Formula; Space group; Case; Theory; Remark; Energy of substitution [eV]
SbAs3Te6; P2_1/m, #11; Pb replacing As (PbAs) (site 1 of 3), 1 in 12; optB88-vdW; doubtful: it includes the strain energy of another functional's geometry; -0.15
ScNiZn4; Pmma; Mn substituting for Sc, 1 in 4; r2SCAN+rVV10; -; 1.69
Ni2ZrSi2; I4/mmm, #139; Ge replacing Ni (GeNi), 1 in 10; MACE-MPA-0 (machine-learned potential); -; 1.98
BiScCa2O6; P2_1/c, #14; Sb replacing Bi (SbBi), 1 in 4; OFR2; doubtful: it includes the strain energy of another functional's geometry; -2.46
W2Se3Te; Pmm2, #25; Sb replacing Te (SbTe), 1 in 4; DFT-LDA; doubtful: it includes the strain energy of another functional's geometry; 1.25
CaBaGeS4; P2_1/m, #11; Cl replacing S (ClS) (site 1 of 3), 1 in 16; GGA-PBEsol; -; 0.19
2H-SnS2; -; Te replacing S (TeS), 1 in 18; DFT-LDA; doubtful: it includes the strain energy of another functional's geometry; 0.94
CaAsSe3; P1, #1; Cl replacing Se (ClSe) (site 4 of 6), 1 in 18; PET-MAD-S 1.6 (machine-learned potential); doubtful: the cell, or its vacuum, may be too small for this result; -1.10
Pt4Co3Fe; I4/mmm, #139; Ir replacing Co (IrCo) (next to 4 Co and 8 Pt), 1 in 12; GGA-PBEsol; -; 0.42
GaIn5P3Sb3; P3m1, #156; Se replacing Sb (SeSb) (site 1 of 3), 1 in 9; SevenNet-l3i5+D3(BJ) (machine-learned potential); -; -0.97
Ga6P2AsSb3; P3m1, #156; Se replacing Sb (SeSb) (site 2 of 3), 1 in 9; r²SCAN; doubtful; -0.33
AlZr3C2 MAX phase; -; P replacing C (PC), 1 in 12; GGA-PBEsol; -; -0.03